DFT results

YAg2Si2 [I4/mmm]
functional: r²SCAN
highest Γ-point phonon frequency without LO–TO splitting: 490 cm⁻¹
frequency of the lowest-lying optical mode: 88 cm⁻¹
frequency of Y vibrating in phase with its periodic images: 117 cm⁻¹

C₂MgO₆Ra [R3̄m]
functional: r²SCAN
highest Γ-point phonon frequency without LO–TO splitting: 1449 cm⁻¹
dominant Raman peak position (120–400 cm⁻¹ window): 262 cm⁻¹
Raman efficiency of the most intense line between 120 and 400 cm⁻¹: 12.8 10⁻⁹ per cm and steradian
Raman efficiency summed over all non-longitudinal modes between 120 and 400 cm⁻¹: 16.1 10⁻⁹ per cm and steradian
peak area of the strongest Raman mode in the 120–400 cm⁻¹ region normalized to the area of the entire spectrum: 9 %

AgCs₂F₆Ga [C2/m]
functional: r2SCAN+rVV10
highest Γ-point phonon frequency without LO–TO splitting: 557 cm⁻¹
position of the strongest Raman peak: 557 cm⁻¹
absolute Raman efficiency of the dominant line at wavenumbers greater than 50 cm⁻¹: 18.0 10⁻⁹ per cm and steradian
Raman efficiency summed over all non-longitudinal modes above 50 cm⁻¹: 42.8 10⁻⁹ per cm and steradian
strongest-peak-to-total Raman area ratio A_peak/A_total: 42 %

Au₅La [F4̄3m]
functional: r²SCAN
highest Γ-point phonon frequency without LO–TO splitting: 204 cm⁻¹
frequency of the lowest-lying optical mode: 33 cm⁻¹
frequency of La vibrating in phase with its periodic images: 95 cm⁻¹